{"formula": "amorphous InGaZnO4 of low density (4.75 g/cm³)", "case": "In atom (bonded to 4 O at 2.05 to 2.10 Å), defect-free, quenched sample 8", "xc": "HSE06 on r2SCAN geometries", "remark": "such values missed their lab check, which had only other elements; a learned potential made the glass; the sign means little, as η is near 1", "¹¹⁵In NQCC (C_Q) [MHz]": 138}